Calculated properties

Q: What does r2SCAN+rVV10 give for the etch step *NH2 + *NH → *N + NH3(g) (NH3 forming from NH2 and a neighbouring NH; once the site has reacted with 3 HBr) on unpassivated β-Si$_{3}$N$_{4}$ (0001) surface (1.50 nm² cell) (remark: the surface is metastable, as it has a lower form)?
A: The Δμ$_{⊥}$ per cell (initial surface → TS, outward positive) is -0.06 e Å, the highest occupied energy level of the slab relative to vacuum after the reaction step and removal of any gaseous product is -6.31 eV, the lowest unoccupied energy level of the slab relative to vacuum after the reaction step and removal of any gaseous product is -4.22 eV and the change in perpendicular dipole moment per cell from the starting surface to the end of the step (positive towards the vacuum, any evolved gas removed) is -0.33 e Å.